DFT results

Within DFT (PBEsol), a neutral gallium-on-lanthanum antisite in LaPtGaN (P4/nmm, No. 129) (32-site supercell, all Δμ = 0 relative to the elemental phases) is found to have a formation energy of 4.34 eV.
Within DFT (r2SCAN), neutral hydrogen at an interstitial site in Ag4SnBi (F-43m, No. 216) (24-site supercell, all Δμ = 0 relative to the elemental phases) is found to have a formation energy of 0.49 eV.
Neutral oxygen at an interstitial site in Nb15In (Pm-3m, No. 221) (In-rich environment, 32 atoms per supercell) was studied in hybrid DFT (HSE06) (remark: doubtful: it includes the strain energy of another functional's geometry), where its formation energy equals -3.60 eV.
Within hybrid DFT (HSE06), a neutral vacant zirconium site in Sr2ScZrO6 (P21/c, No. 14) (40-site supercell, all Δμ = 0 relative to the elemental phases) (remark: doubtful: it includes the strain energy of another functional's geometry) is found to have a formation energy of 20.66 eV.